DFT-PBEsol gives BaTi<sub>30</sub>Mo<sub>6</sub>N<sub>39</sub> (space group P-31m) a surface energy of the most stable facet and termination of 0.04 J/m^2 and a work function ϕ of the energetically favoured termination of the easiest-to-form crystal face of 1.93 eV.

r²SCAN+rVV10 predicts that Pb<sub>4</sub>Bi<sub>5</sub>Te<sub>5</sub> (space group Imm2) has a bulk modulus of 39 GPa.